First-principles data

According to r2SCAN meta-GGA, monoclinic Sc6O5N (C2/m, #12) has a shear modulus μ of 125 GPa, a modulus of elasticity in tension of 309 GPa, a negative ratio of transverse to axial strain of 0.23, a D_calc of 4.55 g/cc, a bulk modulus (K) of 191 GPa and a universal anisotropy index (5G_V/GR + KV/KR − 6) of 0.21. According to r2SCAN meta-GGA, La2AuO2 (I4/mmm) has an ε″ (interband, 0.5 eV) of 5.9, an ε″ (interband, 0.75 eV) of 2.5, an ε″ (interband, 1 eV) of 2.8, an ε″ (interband, 1.25 eV) of 1.7, an ε″ (interband, 1.5 eV) of 1.0 and an ε″ (interband, 2 eV) of 1.1. According to r2SCAN meta-GGA, orthorhombic BeLaH5 (Imm2, #44) has an ε1 at 633 nm of 7.4 and an imaginary part of the dielectric function at 633 nm of 1.9. According to r2SCAN meta-GGA, tetragonal Zn5CuRh4 (P4/mmm, #123) has a n(Rh 4d) per atom summed over filled states of 8.7, a centre of gravity of the occupied Rh 4d states with respect to the Fermi energy of -2.03 eV, a n(Cu 3d) per atom summed over filled states of 9.8, a centre of gravity of the occupied Cu 3d states with respect to the Fermi energy of -3.37 eV, a n(Zn 3d) per atom summed over filled states of 10 and a centre of gravity of the occupied Zn 3d states with respect to the Fermi energy of -6.95 eV. At the HSE06 hybrid DFT level, rhombohedral double perovskite MnNiLa2O6 shows a calculated minimum direct band gap of 3.35 eV. According to r2SCAN meta-GGA, hexagonal TiSrO3 (P6_3/mmc, #194) has a D_calc of 4.94 g/cc. Measurements on TiSrO3 (Pm-3m) find a density of 5.1 g/cm³ (synthetic, specific gravity). At the r2SCAN meta-GGA level, tetragonal Zn3CoZr4 (P4/mmm, #123) shows an elastic constant C11 of 162 GPa, an elastic constant C12 of 96.2 GPa, an elastic constant C13 of 98.0 GPa, an elastic constant C33 of 155 GPa, an elastic constant C44 of 69.3 GPa and an elastic constant C66 of 70.7 GPa. According to r2SCAN meta-GGA, Fr2VTeSe2 (C2/m) has a Curie–Weiss θ of -281 K.